Calculated properties

Q: What does DFT-PBEsol give for rubidium potassium calcium antimonide (RbKCa2Sb2) (No. 99) (remark: doubtful)?
A: The hole mass (harmonic mean over directions) is 2.514 m_e.

Q: What does DFT (r2SCAN) give for intermetallic Ta2Ru (No. 123)?
A: The density of states within about 0.2 eV of the Fermi level is 0.773 states/eV per atom, the Drude plasma energy (mean over directions) is 3.954 eV, the Drude plasma energy (in the basal plane) is 4.378 eV, the Drude plasma energy (along c) is 2.926 eV, the resistivity times mean free path, ρλ (mean over directions) is 13.15 10⁻¹⁶ Ω m² and the resistivity times mean free path, ρλ (in the basal plane) is 10.61 10⁻¹⁶ Ω m².

Task: estimate the SCAN result for scandium gallium aluminum nitride (Sc2GaAlN4) (No. 123) (pressure: 7.5 GPa).
Answer: calculated band gap 0.95 eV

Q: What does PBEsol+D3(BJ) give for aluminum tin oxide (Al2Sn4O11) (No. 2) (remark: doubtful: it includes the strain energy of another functional's geometry)?
A: The energy of formation is -2.06 eV/atom.

Task: estimate the DFT (r2SCAN) result for B3PAsSb (No. 8).
Answer: calculated smallest direct gap 1.233 eV

Q: What does DFT-PBEsol give for yttrium erbium carbide (YErC4) (No. 65) (lattice parameters set to LaYC4 values)?
A: The mean distance to the nearest neighbour is 1.708 Å and the mean distance from the Er site to its 10 nearest neighbours is 2.702 Å.

Task: estimate the DFT-PBEsol result for palladium nickel bromide (PdNiBr6) (No. 148) (remark: not the ground state; doubtful).
Answer: energy of formation -0.38 eV/atom

Q: What does DFT (r2SCAN) give for In2BP3 (No. 119) (biaxially strained by -1% in the (001) plane)?
A: The volume is 20.1 Å³/atom.